famatinite Cu3S4Sb (I-42m, No. 121), Hf(Sb) defect, on 1 of 4 sublattice sites
functional: SCAN+rVV10
remark: doubtful: it includes the strain energy of another functional's geometry
substitution energy: -3.99 eV

Rh2YZn4 (P42/mnm, No. 136)
functional: PET-OMat-S (machine-learned potential)
V/N: 16.8 A^3/atom

Ba6Ru2N6O (R-3)
functional: EV93
DOS within ~0.4 eV of E_F: 0.378 states/eV per atom
spin polarisation of the electronic states near the Fermi level: 50.37 %
maximum atom-resolved spin moment: 0.708 μ_B

γ-manganese selenide, (10-10)-oriented surface, 10.8 Å thick layer
functional: HSE06
remark: not the ground state
magnetic moment per atom: 2.50 μ_B/atom

Br2Cs2F4Pt (I4/mmm, No. 139)
functional: PET-MAD-S 1.6+D3(BJ) (machine-learned potential)
C44: 3.81 GPa
maximum zone-centre phonon frequency ω_max of the modelled cell: 544.7 cm⁻¹
Poisson's ratio (Voigt–Reuss–Hill average): 0.303
polycrystalline longitudinal sound velocity: 2.354 km/s
polycrystalline transverse sound velocity: 1.250 km/s
Debye temperature from elastic constants: 145.1 K

AgAlSSe (Cc)
functional: r2SCAN
directionally averaged hole effective mass (harmonic mean): 0.626 m₀
isotropic shear modulus μ (Hill approximation): 19.20 GPa
Young's modulus E in the Hill approximation: 52.33 GPa
Poisson's ratio (Voigt–Reuss–Hill average): 0.363
polycrystalline longitudinal sound velocity: 4.461 km/s
polycrystalline transverse sound velocity: 2.070 km/s

alpha′-Ag3In (Pm-3m, No. 221), Bi(Ag) defect, on 1 of 24 sublattice sites
functional: r2SCAN
remark: doubtful
DOS within ~0.4 eV of E_F: 0.288 states/eV per atom

RhAsS (P213)
functional: r2SCAN
a-axis lattice constant: 5.808 Å
ρ: 7.115 g/cm³
average nearest-neighbor distance: 2.337 Å
shortest interatomic distance: 2.296 Å
measured: RhAsS (pyrite-type derivative): density 7.22 g/cm³ (298 K, X-ray density)

AlGaIn4Sb6 (C2, No. 5), Cd(In) defect (site 2 of 4), on 1 of 12 sublattice sites
functional: MACE-MPA-0 (machine-learned potential)
substitution energy: 0.05 eV

scheelite LuNbO4 (I41/a), (001) surface, 5.4 Å film
functional: HSE06
average nearest-neighbor distance: 1.901 Å
extent of the slab's atomic coordinates along the surface normal: 4.527 Å
shortest interatomic distance: 1.822 Å

Hf3Si2 (P4/mbm, No. 127)
functional: HISS
DOS within ~0.4 eV of E_F: 0.461 states/eV per atom

Ag3PSe4 (Pmn21), (100) surface, 15.7 Å film
functional: PBEsol
EA: 4.46 eV

wurtzite InN (P63mc), Co substituting for In, 1 in 18
functional: r2SCAN
a-axis lattice constant: 3.530 Å
unit-cell parameter c: 5.699 Å
average distance from the dopant site to its 4 nearest neighbors: 1.973 Å
atomic volume change ΔΩ/Ω_0: -1.703 %

AgHf2Pd3 (P4mm, No. 99), (110)-oriented surface, 7.3 Å thick layer
functional: r2SCAN+SOC
DOS within ~0.2 eV of E_F: 0.513 states/eV per atom

Te6Ti2Zr (P-31m, No. 162), Ta(Ti) defect, on 1 of 6 sublattice sites
functional: HSE06
remark: doubtful: it includes the strain energy of another functional's geometry
substitution energy: 1.32 eV

AlIn3NP3 (Cm, No. 8), V(P)× defect (site 6 of 6), pure-element reservoirs, 48-atom supercell
functional: r2SCAN
formation energy: 2.18 eV

Sc2AsSe, (11-20) film, about 10 Å thick ({110} on the underlying cubic axes)
functional: LDA
DOS within ~0.2 eV of E_F: 0.490 states/eV per atom

Ag3Al2AuHg2Sc8 (Cm, No. 8)
functional: PET-MAD-S 1.6 (machine-learned potential)
ΔH_f: -0.47 eV per atom

Ca4F2O3 (C2/m, No. 12), N(O) defect (6-fold site), on 1 of 9 sublattice sites
functional: DD-r2SCANH
calculated largest energy gap near the Fermi level: 4.734 eV
calculated energy separation between the highest filled and lowest empty states: 4.734 eV
total spin magnetic moment of the cell: 1 μ_B
maximum atom-resolved spin moment: 0.836 μ_B

Al4As2Ga3Sb5 (P1, No. 1), V(Al)× defect (site 2 of 4), pure-element reservoirs, 28-atom supercell
functional: r2SCAN
formation energy: 2.75 eV

AsPd5Sc (P4/mmm, No. 123), Ga(As) defect, on 1 of 4 sublattice sites
functional: optB88-vdW
DOS within ~0.4 eV of E_F: 0.215 states/eV per atom

Ti5IrGa2 (I4/mmm)
functional: HSE12s+SOC
DOS within ~0.4 eV of E_F: 0.544 states/eV per atom

Al3Pt2Rh (P4/mmm, No. 123), (110)-oriented surface, 4.1 Å thick layer
functional: r2SCAN+SOC
workfunction: 4.96 eV

Cu3Nb4 (Cmmm, No. 65), Ta(Nb) defect (15-fold site), on 1 of 16 sublattice sites
functional: WC
DOS within ~0.4 eV of E_F: 0.901 states/eV per atom

K2MgSnTe4 (I-42m, No. 121)
functional: HLE17
electron band mass: 0.50 m₀

CPZr3 (Cmcm, No. 63), (100)-oriented surface, 5.2 Å thick layer
functional: PBEsol
surface energy σ: 2.65 J/m²

ScRuFe2C (P4/mmm)
functional: HSE06
DOS within ~0.4 eV of E_F: 0.357 states/eV per atom
spin polarisation of the electronic states near the Fermi level: -21.17 %
maximum atom-resolved spin moment: 2.424 μ_B

Ag2NiZn5 (I4/mmm, No. 139), V(Zn)× defect (12-fold site), pure-element reservoirs, 32-atom supercell
functional: r2SCAN
formation energy: 0.08 eV

La3PtTe2, (100) film, slab thickness of about 9 Å, indexed in the ordered cell, Te atoms nearest the surface replaced with Se
functional: r2SCAN
workfunction: 2.72 eV

double perovskite lanthanum zinc titanate, (010)-oriented surface, 11.2 Å thick layer
functional: HSE12s
EA: 1.94 eV

RhPt2Zn4 (I4/mmm)
functional: r2SCAN
DOS within ~0.4 eV of E_F: 0.268 states/eV per atom

SiTi3 (Pm-3n, No. 223), Hf(Ti) defect, on 1 of 24 sublattice sites
functional: PBEsol
DOS within ~0.4 eV of E_F: 1.378 states/eV per atom